First-principles data

DD-RSH-CAM run on monoclinic ZrO2 [P21/c], K at the Zr position finished: distance from the K atom to its nearest neighbour, O (charge -3) = 2.33 Å, displacement of the K atom from the lattice site (charge -3) = 0.14 Å